Within PET-OMAD-S (machine-learned potential), trigonal PtZr2S2Se4 [P3m1, no. 156] (remark: doubtful: it includes the strain energy of another functional's geometry) is found to have an energy of formation of -1.1 eV/atom.